Calculated properties

Formula & Space group & Functional & Average volume per atom [Å³ per atom] \\
\hline
MnMo3NbTa & No. 160 & PBE & 16.3 \\
LuO7Si2Y & No. 5 & PBE & 13.1 \\